First-principles data

K2Cu2PaSe4 (space group C2/m) by r²SCAN+rVV10 -> nearest-neighbour Cu–Se distance 2.46 Å, nearest-neighbour Pa–Se distance 2.86 Å, nearest-neighbour K–Se distance 3.26 Å
LaIn2Sn2 (space group Cmcm, #63) by r2SCAN meta-GGA -> shortest In–In bond length 3.22 Å, nearest-neighbour La–Sn distance 3.29 Å, shortest Sn–Sn bond length 3.29 Å
K2V3Br8 (space group C2/m, #12) by r²SCAN+U+rVV10 -> nearest-neighbour V–Br distance 2.63 Å, nearest-neighbour K–Br distance 3.17 Å
RbCoIrCl6 (space group C2) by r²SCAN+U+rVV10 -> nearest-neighbour Ir–Cl distance 2.35 Å, nearest-neighbour Co–Cl distance 2.44 Å, nearest-neighbour Rb–Cl distance 3.23 Å
GdNi4RhH7 (space group F-43m) by r2SCAN meta-GGA -> nearest-neighbour Ni–H distance 1.62 Å, nearest-neighbour Rh–H distance 1.79 Å, nearest-neighbour Gd–H distance 2.63 Å
(NO2)TaF6 (space group Cmmm, #65) by r²SCAN+rVV10 -> nearest-neighbour N–O distance 1.11 Å, nearest-neighbour Ta–F distance 1.90 Å
CuTeF6 (space group Cc) by r²SCAN+U -> nearest-neighbour Cu–F distance 1.83 Å, nearest-neighbour Te–F distance 1.89 Å
Ta4CoZn (space group P4/mcc, #124) by r2SCAN meta-GGA -> shortest Co–Co bond length 2.49 Å, shortest Zn–Zn bond length 2.49 Å, nearest-neighbour Ta–Co distance 2.57 Å
Nb4FeNi (space group P4/mcc, #124) by r2SCAN meta-GGA -> shortest Fe–Fe bond length 2.46 Å, shortest Ni–Ni bond length 2.46 Å, nearest-neighbour Nb–Fe distance 2.64 Å
Nb8Au (space group I4/mmm, #139) by r2SCAN meta-GGA -> shortest Nb–Nb bond length 2.81 Å, nearest-neighbour Nb–Au distance 2.88 Å
Ni12IrGe3 (space group P4/mmm, #123) by r2SCAN meta-GGA -> nearest-neighbour Ni–Ge distance 2.49 Å, shortest Ni–Ni bond length 2.50 Å, nearest-neighbour Ni–Ir distance 2.51 Å
La5Ru2Ir (space group I4/mcm, #140) by r2SCAN meta-GGA -> nearest-neighbour La–Ru distance 2.86 Å, nearest-neighbour La–Ir distance 3.24 Å